* TiSn3S5Se3 (P3m1): r²SCAN+rVV10 elastic constant C13 10.66 GPa, elastic constant C33 30.59 GPa, elastic constant C44 8.61 GPa, Poisson's ratio (Hill average) 0.243
* RbAlSi (P63/mmc): DFT (r2SCAN) energy of formation -0.08 eV per atom
* CoPtGe (F-43m): hybrid DFT (HSE06) (remark: doubtful: a missing or small moment may come from starting with too little spin, or none) energy of formation -0.08 eV per atom
* Be2ZnHgS4 (P-42m): hybrid DFT (HSE06) calculated band gap 2.97 eV
* Pb2Sn2SeTe3 (R3m), +0.5% biaxial strain in the (0001) plane: MACE-MPA-0 (machine-learned potential) volume 33.0 Å³ per atom
* Mg2Be4S3Se3 (P3m1): DFT-LDA hole mass (harmonic mean over directions) 0.512 m_e
* Ca2BiSb2 (Immm), +2.4% (100) biaxial strain: DFT (r2SCAN) lattice constant a 4.271 Å, lattice constant b 7.948 Å, lattice constant c 9.209 Å, density 5.658 g/cm³, mean distance to the nearest neighbour 3.246 Å, shortest distance from Sb to its first shell of neighbours 3.168 Å
* Mg3ZnSi2O8 (R-3m): DFT (r2SCAN) (remark: without LO-TO splitting) top optical phonon 833 cm⁻¹
* RbNa2TaSe4 (I-42m): DFT (r2SCAN) (remark: without LO-TO splitting) top optical phonon 274 cm⁻¹
* Ta3Rh5 (Cmmm), +1.6% biaxial strain in the (001) plane, other dimensions held: optB88-vdW calculated band gap 0.00 eV
* Ti3Rh (Fm-3m): hybrid DFT (HSE06) (remark: not the ground state; doubtful: the cells may be in different spin or electronic states, so their differences needn't come from the stated change) net moment 0.77 μB per atom
* Mg2CuAlSe4 (I-42m), +3% biaxial strain parallel to (100), zero out-of-plane strain: SOGGA lowest optical phonon at the zone centre (negative if imaginary) 65.99 cm⁻¹
* ScIn4N5 (I-4m2): hybrid DFT (HSE06) calculated band gap 1.15 eV
* W2GeC (P63/mmc): hybrid DFT (HSE06) (remark: without LO-TO splitting) top optical phonon 648 cm⁻¹
* HfMoNb2Ge2 (I4mm): DFT (PBEsol) calculated band gap 0.00 eV
* VMnIrNi (Pmmm): MACE-MPA-0 (machine-learned potential) energy of formation -0.35 eV per atom